Simulation summary

- V₆ReTc (I4/mmm): r²SCAN net moment 0.0 μB per atom
- B₆PoO₁₂ (R3̄): r²SCAN+rVV10 energy of formation -2.1 eV per atom
- ScNiAl (Pnma), (112) facet, ISPIN = 1: r²SCAN work function 4.1 eV
- 3R-YCuO₂: HSE calculated band gap 3.9 eV [experimental value: YCuO2 (phase not stated): optical gap = 3.5 eV]
- Na₂Ba₂(O₂)₃ (P2₁/c): r²SCAN energy of formation -1.7 eV per atom
- ThZr₅C₂N₄ (P2₁/m): r²SCAN net moment 0.0 μB per atom
- Zr₃Ta₆C₇ (P3̄1m): r²SCAN (remark: with spin-orbit coupling) energy above competing phases 41 meV/atom
- NdScNi (Pnma), (010) facet, ISPIN = 1: r²SCAN+rVV10 work function 3.3 eV
- SrNi2Ge2 (I4/mmm), (103) surface, no spin: GGA-PBEsol surface energy 1.0 J/m²
- ZrGaAlGe (I4̄m2), (112) facet: r²SCAN work function 4.2 eV
- LaPdGe₂ (Cmcm), element: Pd: r²SCAN surface energy of the lowest termination of the easiest face 0.85 J/m², work function of the lowest termination of the easiest face 3.97 eV, share of Pd in the easiest face as seen from above 10 %
- ScAlSe₃ (C2/m): r²SCAN net moment 0.0 μB per atom
- Li₂MgSnSe₄ (Pmn2₁): r²SCAN+rVV10 volume 25 Å³ per atom
- BaPaN₂ (P4/nmm): r²SCAN+rVV10 energy of formation -1.4 eV per atom
- Cs₃Ta₂As₄O₁₂Cl (C2/m), substitutional Ge on the As site: derived from HSE06, and from the study of a defect (r²SCAN, against HSE06's band edges) distance of the dopant's acceptor level from the nearer band edge 1.93 eV
- Hg₄Be₃SnTe₈ (P4̄), (102) facet: r²SCAN+rVV10 surface energy 0.2 J/m²
- Hf6Ta19C21N6 (P-31m): r²SCAN density 13.37 g/cm³, energy above competing phases 76 meV/atom, cohesive energy 8.13 eV/atom, states at Fermi level 0.24 per eV per atom
- MgGa2GeN4 (I-42m): r²SCAN net moment 0.0 μB per atom
- MnAl2SnN4 (I-4): r²SCAN largest atomic moment 3.88 μB, magnetisation 0.00 T, lead of parallel spins over the best other order -24 meV per magnetic atom
- CsBa₇Sc₄Nb₄O₂₄ (P4̄3m): r²SCAN density 5.98 g/cm³, energy above competing phases 38 meV/atom, cohesive energy 6.41 eV/atom, states at Fermi level 0.38 per eV per atom
- Y₇AlTcSi₇O₂₈ (P1), (001) facet: r²SCAN surface energy 1.1 J/m²
- CsSeS (C2/c): r²SCAN+rVV10 density 3.71 g/cm³, energy above competing phases 62 meV/atom, cohesive energy 3.00 eV/atom
- La3CSb (Cmmm), (021) surface: r²SCAN surface energy 0.7 J/m²
- CdSnAsP (I212121), interstitial H: r²SCAN+rVV10 volume that one added H atom takes up 17.2 Å³, change of the cell's net moment with one H atom added 0.00 μB